Calculated properties

compound	space group	system	method	harmonic vibrational wavenumber [1/cm]
wurtzite gallium mononitride	P63mc	iron–beryllium complex (Fe(Ga)–Be(i)), charge 0, Cs symmetry, local vibrational mode: the highest of 4 found about its light atoms	RPBE at r2SCAN's lattice	979